Calculated properties

Crystal, Case, Method, Remark, Energy change on moving the solute from a substitutional site in bulk WSi2 to the most stable segregation site [eV]
S replacing W at the (112)[1-10] STGB in C11b WSi2, one solute atom per 0.82 nm², r2SCAN, not checked against measurements; the solute relaxes over 1 Å off that site, -2.10